## Rh2O3(II)-type Al2O3
DSH results
theoretical maximum gap around the Fermi energy: 9.269 eV
theoretical gap between the highest occupied and lowest unoccupied levels: 9.269 eV
lab value: Al2O3 (phase not stated): band gap 9.0 eV (approximate)

## ZnCd5Mg2S8 (Cm), neutral Mg self-interstitial, 32-atom cell, μi = μi(pure element)
r2SCAN results
defect formation enthalpy ΔHf: 1.6 eV

## HfTaSnS6 (P3m1), F substituting for S (site 3 of 6), 1 in 24
r2SCAN results
D(E) averaged from about 0.4 eV below to about 0.4 eV above EF: 0.310 states/eV per atom

## L12 Ni3Sn (Pm-3m)
r2SCAN results
D(E) averaged from about 0.4 eV below to about 0.4 eV above EF: 0.765 states/eV per atom

## BaAsP2 (P-1)
r2SCAN results
polycrystalline shear wave velocity: 2.357 km/s
Debye temperature ΘD from the average sound velocity: 263.2 K

## HgLiCsTe2 (I-4m2), Mn-on-Li substitution, 1 out of 5
PBE0 results
remark: doubtful: the moment doesn't fit the electron count, so bands are partly filled on this k-mesh
theoretical maximum gap around the Fermi energy: 1.348 eV
theoretical gap between the highest occupied and lowest unoccupied levels: 0.000 eV
net spin magnetic moment per cell: 4.75 μ_B
maximum atom-resolved spin moment: 4.471 μ_B

## thortveitite-type Sc2Ge2O7, Rh-on-Sc substitution, 1 out of 6
r2SCAN results
theoretical maximum gap around the Fermi energy: 2.303 eV
theoretical gap between the highest occupied and lowest unoccupied levels: 2.303 eV

## (110) FeCrSb4 surface (P2/m), 5.5-Å-thick slab
PBEsol+SOC results
remark: doubtful: it includes the strain energy of another functional's geometry
surface formation energy: 0.6 J m-2

## (001) CaO2 surface (Immm), 9.1-Å-thick slab
r2SCAN results
electron affinity (EA): 1.7 eV

## CuAg3Pd4 (C2/m), Au-on-Ag substitution (next to 4 Ag and 8 Pd), 1 out of 12
r2SCAN results
substitution energy E_sub: -0.2 eV

## Pt2Mg (I41/amd)
r2SCAN+rVV10 results
D(E) averaged from about 0.4 eV below to about 0.4 eV above EF: 0.422 states/eV per atom

## (110) PtCo2 surface (I4/mmm), 7.4-Å-thick slab
r2SCAN results
D(E) averaged from about 0.2 eV below to about 0.2 eV above EF: 0.887 states/eV per atom
spin polarisation in the vicinity of the Fermi level: -60.15 %
maximum atom-resolved spin moment: 2.161 μ_B

## (10-11) Co5Ge3 surface (P63/mcm), 5.6-Å-thick slab
r2SCAN results
E_vac − EF: 4.4 eV

## (010) GaRbP surface (C2/m), 4.0-Å-thick slab
rMS-RPBEl results
electron affinity (EA): 1.1 eV

## Sr4Ba3 (I4/mmm)
PET-MAD-S 1.6 (machine-learned potential) results
lowest zone-center optical phonon frequency (negative if imaginary): 34.25 1/cm

## La8SiBi5 (I-4), neutral Si antisite on the Bi site (site 2 of 2), supercell of 28 atoms
r2SCAN+D3(BJ)-ATM results
D(E) averaged from about 0.4 eV below to about 0.4 eV above EF: 0.869 states/eV per atom

## Hg5CrO6 (C2/c)
mBJ results
theoretical maximum gap around the Fermi energy: 1.632 eV
theoretical gap between the highest occupied and lowest unoccupied levels: 1.632 eV

## K4HClBr2 (P2/m), neutral Cu interstitial, supercell of 32 atoms
MS0 results
net spin magnetic moment per cell: 1 μ_B
maximum atom-resolved spin moment: 0.257 μ_B

## Mg2BeCdS4 (R3m), Mn substituting for Cd (site 1 of 2), 1 in 6
r2SCAN+rVV10 results
remark: doubtful: it includes the strain energy of another functional's geometry
substitution energy E_sub: -0.8 eV

## AsSe2 (C2/m), isolated sheet, N = 3 layers
r2SCAN+D3(BJ) results
E_vac − E_VBM: 4.9 eV

## (110) InCu2Gd surface (Fm-3m), 4.6-Å-thick slab
N12 results
D(E) averaged from about 0.2 eV below to about 0.2 eV above EF: 2.616 states/eV per atom
spin polarisation in the vicinity of the Fermi level: -77.51 %
maximum atom-resolved spin moment: 6.527 μ_B

## (001) NiPt2Y3 surface (P21/m), 10.5-Å-thick slab
r2SCAN+rVV10 results
remark: doubtful: it includes the strain energy of another functional's geometry
surface formation energy: 1.6 J m-2

## Al2Ga6P7Sb (P1), Mg-on-Al substitution (next to 2 P and 2 Sb), 1 out of 4
PET-OMat-S (machine-learned potential) results
substitution energy E_sub: 0.4 eV

## MoW2Ta2S10 (Cm), isolated sheet, layer count 1
optB88-vdW results
E_vac − E_VBM: 5.8 eV

## InSr5Ge2 (Fmmm), neutral Ge antisite on the In site, 32-atom cell, μi = μi(pure element)
BEEF-vdW results
remark: doubtful: it includes the strain energy of another functional's geometry
defect formation enthalpy ΔHf: -0.5 eV

## BeCd3Se4 (P-43m)
r2SCAN results
Voigt–Reuss–Hill shear modulus: 20.88 GPa
Hill-averaged Young's modulus: 55.90 GPa
elastic stiffness c11: 75.49 GPa
elastic stiffness c12: 49.01 GPa
elastic stiffness c44: 28.33 GPa
VRH Poisson's ratio: 0.339

## Co3Ir3MoNb (Amm2)
SOGGA results
theoretical E_gap: 0.0 eV

## (110) Ga2ZrHf surface (I41md), 6.8-Å-thick slab
HISS results
remark: doubtful: it includes the strain energy of another functional's geometry
surface formation energy: 1.9 J m-2

## (001) AlAg surface (Fd-3m), 10.0-Å-thick slab
MS-PBEl results
E_vac − EF: 4.3 eV

## MnCs3H5 (I4/mcm), neutral Li interstitial, supercell of 36 atoms
r2SCAN+rVV10 results
net spin magnetic moment per cell: 19 μ_B
maximum atom-resolved spin moment: 3.638 μ_B

## (100) Ni2Co7Ir surface (C2/m), 12.5-Å-thick slab
HISS results
net spin moment: 1.7 μ_B/atom

## CuCo5Ti6 (Immm)
MACE-MPA-0 (machine-learned potential) results
lowest zone-center optical phonon frequency (negative if imaginary): 35.99 1/cm